Q: What does PBEsol give for tetragonal KNaTl2Cl8 in I-4 (uniaxial strain ∥ [100]: -3%)?
A: The energy relative to the unstrained cell is 1.385 meV/atom and the uniaxial stress, positive in tension is -0.490 GPa.

Q: What does GFN1-xTB (tight binding) give for monoclinic SnGeSi4N8 in Pm?
A: The longitudinal speed of sound in a polycrystal is 7.414 km/s, the transverse speed of sound in a polycrystal is 3.962 km/s and the elastic Debye temperature is 579.0 K.